DFT results

Q: What does CCSD(T)//ωB97X-D3(BJ) give for the reaction BHF2(g) + e⁻ → BHF⁺(g) + F⁻(g) + e⁻ (remark: not checked against measurements)?
A: The thermochemical threshold energy at 0 K is 11.97 eV.

Task: estimate the PBE0-D3(BJ)//ωB97X-D3(BJ) result for the gas-phase dissociative ionization e⁻ + EtCHO → C2H5⁺ + HCO + 2 e⁻ (parent molecule: propanal).
Answer: thermochemical threshold energy at 0 K 11.64 eV

Task: estimate the B2GP-PLYP-D3(BJ)//ωB97X-D3(BJ) result for the gas-phase ion-pair formation e⁻ + IrCp(CO)(SMe2) → Ir(CO)(SMe2)⁺ + Cp⁻ + e⁻ (remark: not checked against measurements; a ground state's spin is unsure).
Answer: thermochemical threshold energy at 0 K 9.39 eV

Q: What does PBE0-D3(BJ)//ωB97X-D3(BJ) give for the gas-phase dissociative ionization e⁻ + MoO2(OiPr) → MoO(OiPr) + O⁺ + 2 e⁻ (remark: not checked against measurements)?
A: The thermochemical threshold energy at 0 K is 19.99 eV.

Task: estimate the CCSD(T)//ωB97X-D3(BJ) result for MgCl⁻ formation through loss of neutral CF3 in DEA to gaseous Mg(CF3)Cl (remark: not checked against measurements).
Answer: thermochemical threshold energy at 0 K 1.25 eV

Task: estimate the r2SCAN-D4//ωB97X-D3(BJ) result for the gas-phase dissociative electron attachment e⁻ + SiHClI2 → SiClI2 + H⁻ (remark: not checked against measurements).
Answer: thermochemical threshold energy at 0 K 2.74 eV

Task: estimate the CCSD(T)//ωB97X-D3(BJ) result for the gas-phase dissociative electron attachment e⁻ + RuOBr2 → RuBr2⁻ + O (remark: not checked against measurements; some of this molecule's thresholds have a large triples correction; a ground state's spin is unsure; spin-contaminated).
Answer: thermochemical threshold energy at 0 K 1.65 eV

Q: What does PBE0-D3(BJ)//ωB97X-D3(BJ) give for the gas-phase dissociative ionization e⁻ + Si(tBu)Cl3 → SiCl3 + tBu⁺ + 2 e⁻ (remark: not checked against measurements)?
A: The thermochemical threshold energy at 0 K is 10.18 eV.

Q: What does PBE0-D3(BJ)//ωB97X-D3(BJ) give for the dissociation of an isolated CH3CHF2 molecule into CH3CHF and F⁻ upon capture of a free electron (parent molecule: 1,1-difluoroethane) (remark: not checked against measurements)?
A: The thermochemical threshold energy at 0 K is 1.80 eV.

Task: estimate the ωB97M-V//ωB97X-D3(BJ) result for dissociative electron attachment to gas-phase MoOF2 yielding MoF2⁻ + O (remark: not checked against measurements; a ground state's spin is unsure).
Answer: thermochemical threshold energy at 0 K 5.36 eV

Q: What does r2SCAN-D4//ωB97X-D3(BJ) give for dissociative ionization of gaseous CFClI into CFCl + I⁺ + 2 e⁻ by electron impact (remark: not checked against measurements)?
A: The thermochemical threshold energy at 0 K is 11.92 eV.

Task: estimate the PBE0-D3(BJ)//ωB97X-D3(BJ) result for the gas-phase dissociative electron attachment e⁻ + GeCl3(dmp) → GeCl2(dmp) + Cl⁻ (dmp: 3-dimethylaminopropyl) (remark: not checked against measurements).
Answer: thermochemical threshold energy at 0 K 0.16 eV

Task: estimate the B2GP-PLYP-D3(BJ)//ωB97X-D3(BJ) result for the gas-phase dissociative ionization e⁻ + Me2S2 → CH3SS + CH3⁺ + 2 e⁻ (parent molecule: dimethyl disulfide) (remark: not checked against measurements).
Answer: thermochemical threshold energy at 0 K 12.15 eV

Q: What does r2SCAN-D4//ωB97X-D3(BJ) give for the gas-phase dissociative electron attachment e⁻ + Mo(NtBu)2(NH2)2 → Mo(NtBu)(NH2)2 + NtBu⁻ (remark: not checked against measurements; a ground state's spin is unsure)?
A: The thermochemical threshold energy at 0 K is 4.75 eV.

Q: What does ωB97M-V//ωB97X-D3(BJ) give for the dissociation of an isolated Si(O)H molecule into SiH and O⁻ upon capture of a free electron (remark: not checked against measurements)?
A: The thermochemical threshold energy at 0 K is 4.50 eV.

Q: What does B2GP-PLYP-D3(BJ)//ωB97X-D3(BJ) give for the gas-phase ion-pair formation e⁻ + P(vinyl)3 → P(vinyl)2⁺ + C2H3⁻ + e⁻ (remark: not checked against measurements)?
A: The thermochemical threshold energy at 0 K is 9.86 eV.